r2SCAN predicts that LuYNi4Si4 (C2/m) (+1.5% biaxial strain in the (001) plane) has a mean density of states in a window of roughly ±0.2 eV centred on EF of 0.592 states/eV per atom.